Simulation summary

C3 Nb2 V2 (C2/m) was studied in r2SCAN, where its median-to-maximum ratio of the plasma frequencies along the three principal axes equals 0.98, its solar-weighted absorptance of a planar surface equals 44 %, its daylight transmittance at a film thickness of 10 nm equals 23 %, its Q_LSP (−ε′/ε″) at 633 nm equals 0.00, its R(633 nm) equals 55 % and its variation of reflectance R with polarisation at 633 nm equals 4 points.
Within r2SCAN, Cu1 Ni3 O6 (R3) (remark: only rough, in a semimetal) is found to have a median-to-maximum ratio of the plasma frequencies along the three principal axes of 0.93.